Computed values

According to RPBE ΔSCF on r2SCAN+rVV10 geometries, a Cl atom (bonded to W) of intact adsorbed WCl5 on bare, unpassivated (001) surface of the C54 polymorph of TiSi2 (areal coverage of 0.64 per square nanometer) (remark: its lab check passed, but had no case like this; the thin slab distorts; the surface is metastable, as it has a lower form; at best metastable, as a reacted form is lower; a charge-transfer final state, so the main line may lie higher) has a core-level Cl 2p3/2 binding energy (from the Fermi level, calibrated to one measured line) of 197.48 eV.
At the r2SCAN+rVV10 level, initially bare Cu2O(111), after adsorbing 0.8 HCl per nm² (1.24 nm² cell) (remark: a rebuilt layer, which a real surface needn't reach; its electronic state is in doubt) shows a mean Bader charge before the modification (surface Cu bonded to 1 Cl of the added atoms) of 0.65 e, a mean Bader charge after the modification (surface Cu bonded to 1 Cl of the added atoms) of 0.58 e, a mean length of the intact back bonds to Cu before the modification (surface Cu bonded to 1 Cl of the added atoms) of 2.875 Å and a mean length of the intact back bonds to Cu after the modification (surface Cu bonded to 1 Cl of the added atoms) of 3.242 Å.
According to HSE06 hybrid DFT, an yttrium atom occupying an aluminum lattice site adjacent to a nitrogen vacancy in 2H-aluminium nitride (charge +2, spin 1/2, about Cs symmetry, nucleus: Al with 3 N at 1.82 to 1.85 Å, with the most spin, mean of 2 alike) (remark: the isotropic part lacks core polarization) has a principal ²⁷Al hyperfine value (smallest in size) of 49.0 MHz, a principal ²⁷Al hyperfine value (middle in size) of 49.4 MHz and a principal ²⁷Al hyperfine value (largest in size) of 92.6 MHz.
According to PBEsol ΔSCF on r2SCAN+rVV10 geometries, a surface N atom (bonded to 2 Si, and to Al of the adsorbate; 0.4 Å below the adsorbate-free surface's top heavy atom; one of 3 alike) beside reacted AlEt3 (split into Al (on N) and 3 × C2H5 (on Si)) on bare (0001) face of beta-Si3N4 (areal coverage of 0.67 per square nanometer) (remark: its lab check passed, but had no case like this; the surface is metastable, as it has a lower form; other products may be lower) has a core-level N 1s binding energy (from the vacuum level of the adsorbate-free surface, calibrated to one measured line) of 402.60 eV and a core-level N 1s binding-energy shift (relative to the substrate's own line) of -0.21 eV.
According to r2SCAN meta-GGA, a gallium atom occupying an indium lattice site adjacent to a tungsten atom occupying an indium lattice site in bixbyite indium sesquioxide (charge state +3, at the In site coordinated by 6 O at 2.13–2.23 Å) has a Bader charge of In (one atom 4.4 Å from the defect's centre) of 1.94 e, a Bader charge of In (one atom 4.5 Å from the defect's centre) of 1.94 e and a Bader charge of In (one atom 4.9 Å from the defect's centre) of 1.94 e.
According to rev-vdW-DF2//r2SCAN+rVV10, the reaction F(g) → F(surface) on initially bare 4H-SiC(11-20) after adsorption of 18.6 F per nm² (surface unit cell of 1.07 nm²) (remark: r2SCAN+rVV10 missed its lab check on metals; a rebuilt layer, which a real surface needn't reach) has a mean reaction energy (from zero up to this coverage) of -5.19 eV.
At the ωB97M-V/SMD//B3LYP-D4 level, Si–O scission (cluster: Si(CH3)(OH)2-OSiH3, model for: low-k SiCOH, etchant: aq. F⁻) (1 further explicit water, etchant at 1 mol/L, associative path) (remark: this method missed its lab check; the change with temperature is unreliable; with so few waters the barrier may be far off) shows a Gibbs energy barrier at 80 °C (largest rise from the reactants or any minimum reached first) of 39.7 kJ/mol and a log10 of the Eyring rate per bond in s⁻¹ (80 °C, 1 mol/L of etchant) of 7.0.
According to RPBE//r2SCAN+rVV10, the etch step *OH + *OH → *O + H2O(g) (H2O forming from OH and a neighbouring OH; once the site has reacted with 2 HCl) on Al2O3 (amorphous, clean surface) (reacting O (initial bonds H 0.97, Al 1.85, Al 1.88, Al 2.40 Å, 0.97 Å bond broken), 1.11 nm² cell area) (remark: not checked against measurements; one patch of a glass that a learned potential made; the initial surface may have a lower form) has an activation barrier of 1.25 eV and a reverse barrier (from the adsorbed products) of 0.07 eV.
At the PBEsol on rescaled r2SCAN geometries level, a freestanding nanowire (growth direction [2-1-10], diameter 0.58 nm) of Pd2Al3 [P-3m1] (7 atoms per unit cell, composition Al4Pd3) shows a density of states at the Fermi level of 0.609 states/(eV atom).
At the HSE06 ΔSCF on r2SCAN+rVV10 geometries level, a surface Hf atom (bonded to 6 O, and to N of the adsorbate; 3.2 Å below the adsorbate-free surface's top heavy atom) beside intact adsorbed SiH2(NMe2)2 on HfO2 (amorphous, 6.7 surface OH per nm²) (areal coverage of 0.84 per square nanometer) (remark: its lab check passed, but had no case like this; one small patch, and a learned potential made the glass; less sure for a transition metal in a compound) shows a core-level Hf 4f7/2 binding-energy shift (relative to the substrate's own line) of 0.32 eV.
At the B3LYP-D4/C-PCM level, the first transition state for Cd–S bond cleavage in Cd(OH)(H2O)2-SH (CdS cluster model) by HF in water (3 further explicit waters, etchant at 1 mol/L, a path on which the metal first binds the new group; at this point: Cd-F forms) shows a Cd-S distance (bond to the leaving group) of 2.471 Å, a magnitude of the imaginary frequency of 66 cm-1, a Cd-F distance (forming bond) of 2.743 Å and an angle between the forming bond and the bond to the leaving group of 99 degrees.
At the LAK on r2SCAN geometries level, Si3Ge (P-4m2) with Mg on 2.08% of the Si sites (7.5×10²⁰ cm⁻³) (ordered alloy, periodic array of neutral dopants, site beside 2 Si and 2 Ge, at the undoped r2SCAN lattice, site symmetry mm2, no spin-orbit coupling) (remark: not checked against measurements; its carriers are neither clearly free nor bound; the valence band edge is ill-defined) shows a theoretical mean energy of the minority-spin impurity band in the gap (above the valence band edge) of 0.21 eV, a theoretical bottom of the minority-spin impurity band in the gap (above the valence band edge) of 0.03 eV, a theoretical top of the minority-spin impurity band in the gap (above the valence band edge) of 0.51 eV, a filling of the minority-spin impurity band in the gap of 15 %, a share on Mg of the minority-spin impurity band in the gap of 5 % and a share on Mg's neighbors of the minority-spin impurity band in the gap of 37 %.
According to r2SCAN-D4//ωB97X-D3(BJ), the reactant-side complex along the gas-phase abstraction path from Nb(CH3O)5 + OH to Nb(CH3O)4(HCHO) + H2O (spin multiplicity 2) (remark: not checked against measurements) has an enthalpy at 298 K relative to the separated reactants of -102.5 kJ/mol.
At the r2SCAN meta-GGA level, a Zn atom (bonded to 4 O; 3.43 Å from the defect) at interstitial H (charge -1; as H on metal; nearest metals Zn at 1.7 Å, In at 1.9 Å, Zn at 2.8 Å, Zn at 3.0 Å and Zn at 3.4 Å) in amorphous indium zinc oxide with an atomic In:Zn ratio of 2:1 (remark: not checked against measurements; a learned potential made the glass; usually not the lowest form at this charge; includes a lasting rearrangement of the glass; without the cell's charged background, about 0.2 eV higher per unit of positive charge; with the core hole its sign may differ) shows an initial-state Zn 1s binding-energy shift (relative to its element's mean in the defect-free film) of -0.15 eV and an initial-state Zn 1s binding-energy shift (relative to the same atom without the defect) of 0.05 eV.
According to LAK on r2SCAN geometries, a Zn atom (bonded to 4 O; 2.84 Å from the defect) at interstitial H (charge -1; as a hydroxyl; nearest metals In at 2.5 Å, Zn at 2.5 Å, Zn at 2.6 Å, Zn at 2.6 Å and Zn at 2.7 Å) in amorphous indium zinc oxide with an atomic In:Zn ratio of 1:3 (remark: such values missed their lab check; a learned potential made the glass; it may ionize in a larger cell; metals trap two of the electrons, and in HSE06 such forms are almost never as stable as charge +1; includes a lasting rearrangement of the glass) has a quadrupole coupling C_Q of ⁶⁷Zn of 18.2 MHz.
At the HISS level, a silicon atom occupying a hafnium lattice site in hafnium zirconate [Pc] (total magnetic moment 0 μB for q = 0 and 1 μB for q = -1, metastable configuration at q = 0) (remark: other motions may carry the capture; one vibration describes it poorly; the host also self-traps holes; from an extrapolated curve; such barriers missed their lab check, and real ones can be far lower) shows a Marcus capture barrier (hole capture at charge -1) of 1.18 eV.
At the LAK on r2SCAN geometries level, an O atom (bonded to 2 In, 1 Ga and 1 Zn; 3.35 Å from the defect) at interstitial H (charge -1; as H on metal; nearest metals Zn at 1.7 Å, In at 1.9 Å, Zn at 2.6 Å, In at 3.2 Å and In at 3.3 Å) in amorphous In-Ga-Zn oxide (In:Ga:Zn = 5:1:3) (remark: such values missed their lab check; a learned potential made the glass; usually not the lowest form at this charge; includes a lasting rearrangement of the glass) shows a quadrupole coupling C_Q of ¹⁷O of 3.31 MHz.
According to B2GP-PLYP-D3(BJ)//ωB97X-D3(BJ), the gas-phase dissociative electron attachment e⁻ + TiCl3(dmae) → TiCl2(dmae) + Cl⁻ (dmae: 2-dimethylaminoethoxo) (remark: not checked against measurements) has a thermochemical threshold energy at 0 K of 0.16 eV.
According to harmonic transition-state theory on RPBE//rev-vdW-DF2, the reaction Si3H8* → SiH3SiH2SiH2* + H* on Si-terminated NbSi2(10-12) precovered with 6.5 Br per nm² (1.53 nm² cell) (remark: the surface itself rearranges; an adsorbed state may be short-lived; the layer rearranges into a higher form than its reference, and a lower one may exist; the barrier may be far too high, as the top wasn't joined to the reactant; getting through the layer probably has a higher barrier; no saddle, as the path falls straight to the products) has a log10 of the backward rate constant in s⁻¹ (300 °C, per site at unit coverages) of 10.2.
At the HSE06 hybrid DFT level, an undercoordinated Si site (one dangling bond, three bonds to Si) occupied by P instead of Si near the interface between a film of Si2N2O and its Si(001) substrate (1.0 Å on the silicon side of interface no. 2) (remark: one site in one model; not checked against measurements) shows a passivation reaction energy (negative if exothermic) exchanging atoms with black P and Si (Fermi level at mid-gap of Si) of -1.22 eV.
According to DFT-LDA, Sn-doped wurtzite ZnO with Sn on 2.08% of cation sites and charge-compensating vacancies on 2.08% of cation sites (zero pressure, one Zn46SnO48 SQS, single-domain state) (remark: not checked against measurements; the gap is narrow, which makes responses unsure) has an elastic constant C11 of 206 GPa, an elastic constant C12 of 130 GPa, an elastic constant C13 of 112 GPa, an elastic constant C33 of 206 GPa and an elastic constant C44 of 37 GPa.
According to HISS, an O vacancy near the interface of nitrided SiO2 on Si(001) (2.7 Å into the amorphous SiO2 from interface 1, at a site bonded to 2 Si, Fermi level at the VBM of Si, against O2 molecules) (remark: one site in one model; not checked against measurements) has a formation energy (charge +2) of 8.14 eV, a formation energy (charge +1) of 7.05 eV and a formation energy (charge 0) of 5.55 eV.
At the ωB97M-V/C-PCM//B3LYP-D4 level, the reaction SiH(SiH3)2-SiH3 + F⁻ (Si-Si cleavage, aqueous, Si cluster model) (1 M etchant, no further explicit water, associative path) (remark: this method missed its lab check; rough, as its top isn't a saddle; with so few waters the barrier may be far off) shows a Gibbs energy barrier at 25 °C (largest rise from the reactants or any minimum reached first) of 64.5 kJ/mol and a log10 of the Eyring rate per bond in s⁻¹ (25 °C, 1 mol/L of etchant) of 1.5.
According to r2SCAN+rVV10, the etch step (*Ge)(*GeCl)(*Si)SiCl → the surface without it + SiCl2(g) (SiCl2 leaving, with its neighbour's Cl; once the site has reacted with 1 Cl2) on bare Si0.5Ge0.5(100), with buckled dimers (p(2×2)) (1.22 nm² cell) (remark: for the first to leave a perfect terrace; its k-points omit Γ, so the gap may be too wide; one random arrangement of the alloy) has a highest occupied level of the slab (after the step, with any gaseous product gone, relative to vacuum) of -5.00 eV and a lowest unoccupied level of the slab (after the step, with any gaseous product gone, relative to vacuum) of -4.51 eV.
According to rev-vdW-DF2 on r2SCAN+rVV10 geometries, one He atom in amorphous-phase Na2Si2O5 (lowest-energy site in one cell, centered 2.31 Å from the nearest atom of the pristine glass, shortest contact He–Na 2.35 Å) (remark: not checked against measurements; a learned potential made the glass) has a solution energy (from the free gas, negative if bound) of 0.05 eV.
According to rev-vdW-DF2, the reaction MoHCp(CO)3* → MoH(cyclo[CCHCHCHCH])(CO)3* + H* on Mo(110) precovered with 11.4 H per nm² (1.75 nm² cell) (remark: this method missed its lab check on clean surfaces' barriers; the barrier may be far too high, as the path may not begin at the reactant's lowest pose) has an energy of the transition state relative to the gas-phase reactant of -2.66 eV.
According to rev-vdW-DF2 on r2SCAN+rVV10 geometries, the reaction Zn-O + H2 → Zn-H + H-O of one molecule with one Zn-O bond in amorphous-phase ZnSnO3 (one reaction site chosen for a low transition state: 2 Å bond, attacked Zn 4-fold coordinated by O, leaving O linked to 1 Zn and 2 Sn, making angles of 102° and 117° with the bond) (remark: the same calculation in r2SCAN+rVV10 missed its lab check on reaction energies; a learned potential made the glass; other bonds change too; the search is unsure in glasses with a metal; reducing the cations instead may be far more favourable) has a reaction energy (from the free gas and the empty glass, negative if favourable) of 0.72 eV.
At the r2SCAN meta-GGA level, Ga migration by the interstitial mechanism in Mo2C [Pbcn] (axes a < c < b) shows a Bader charge of Ga (at the transition state) of 0.06 e, a magnetic moment of Ga (at the transition state) of 0 μB, a relaxation volume (at the transition state) of 16.2 Å³, a shortest Ga-Mo distance (at the transition state) of 2.26 Å and a shortest Ga-C distance (at the transition state) of 2.51 Å.
At the transition-state theory on r2SCAN+rVV10 level, the reaction O-AlMe(OiPr)* + H2O2 → O-Al(OMe)(OiPr)* + H2O (oxidant's insertion; following O-H* + AlMe2(OiPr) → O-AlMe(OiPr)* + CH4; the grafted Al is bonded to one O and one OH of the surface) on hydroxylated α-cristobalite SiO2(101) (single silanols, 4.9 OH/nm²) (1.63 nm² surface cell) (remark: not checked against measurements) shows a log10 of the rate of crossing the barrier in s⁻¹ (from the gas at 1 Torr, per free site, 100 °C) of -1.3, a log10 of the rate of crossing the barrier in s⁻¹ (from the gas at 1 Torr, per free site, 200 °C) of -0.4, a log10 of the rate of crossing the barrier in s⁻¹ (from the gas at 1 Torr, per free site, 300 °C) of 0.2, a log10 of the rate of crossing the barrier in s⁻¹ (from the gas at 1 Torr, per free site, 400 °C) of 0.7, a log10 of the rate constant of crossing the barrier in s⁻¹ (from the adsorbed state, 100 °C) of -0.6 and a log10 of the rate constant of crossing the barrier in s⁻¹ (from the adsorbed state, 200 °C) of 2.6.
According to LAK on r2SCAN geometries, an O atom (neighbours Ga at 1.78 Å (which has 3 O), Ga at 1.92 Å (5 O), Ga at 1.94 Å (5 O); 3.02 Å from the defect) at an O vacancy with one H 2.1 Å away (charge 0; as H on metal; the missing O was bonded to 3 Ga; the metals nearest to the vacant site are Ga at 1.1 Å, Ga at 1.8 Å, Ga at 3.0 Å, Ga at 3.5 Å and Ga at 3.7 Å) in Ga2O3 with an amorphous structure (remark: not checked against measurements; a learned potential made the glass; this form is never the stable one in HSE06) has an isotropic ¹⁷O hyperfine coupling of -49.6 MHz, a principal ¹⁷O hyperfine value (smallest in size) of -35.2 MHz, a principal ¹⁷O hyperfine value (middle in size) of -35.8 MHz and a principal ¹⁷O hyperfine value (largest in size) of -77.9 MHz.
According to HSE06 hybrid DFT, an O vacancy near the interface of GeO2 on Ge(001) (5.1 Å into the amorphous GeO2 from interface 2, total charge 0, reaction: Ge-Ge + a free H atom → Ge• + H-Ge, or a bridge of H) (remark: one path at one site in one model; the start is hardly a minimum; not checked against measurements) has a forward barrier of 0.01 eV and a reaction energy (final less initial state) of -2.27 eV.
According to r2SCAN meta-GGA, an O atom (bonded to 1 In and 2 Ga; 2.60 Å from the defect) at interstitial H (charge -1; as H on metal; nearest metals In at 1.7 Å, In at 3.0 Å, Ga at 3.1 Å, Ga at 3.3 Å and Ga at 3.6 Å) in amorphous phase of In-Ga-Zn-O with 2:3:1 cation stoichiometry (remark: not checked against measurements; a learned potential made the glass; usually not the lowest form at this charge; without the cell's charged background, about 0.2 eV higher per unit of positive charge; with the core hole its sign may differ) has an initial-state O 1s binding-energy shift (relative to its element's mean in the defect-free film) of -0.06 eV and an initial-state O 1s binding-energy shift (relative to the same atom without the defect) of -0.20 eV.